Computed values

InGaZnO$_4$ with an amorphous structure, O vacancy holding one H (charge 0; as H on metal; the missing O was bonded to 1 Ga and 2 Zn; nearest metals Zn at 1.9 Å, Ga at 1.9 Å, Zn at 2.2 Å, Ga at 2.8 Å and Zn at 2.9 Å)
functional: hybrid DFT (HSE06)
remark: not checked against measurements; a learned potential made the glass; the structure isn't a minimum in HSE06
energy relative to the mean of the two neighbouring charge states (positive if this form is never stable): 1.48 eV

amorphous indium gallium zinc oxide with an atomic ratio of In:Ga:Zn = 1:3:6, O vacancy (charge +1; the missing O was bonded to 2 Ga and 1 Zn; nearest metals Ga at 1.6 Å, Ga at 1.8 Å, Zn at 2.5 Å, Ga at 3.4 Å and Zn at 3.5 Å)
functional: hybrid DFT (HSE06)
remark: not checked against measurements; a learned potential made the glass
energy relative to the mean of the two neighbouring charge states (positive if this form is never stable): 1.00 eV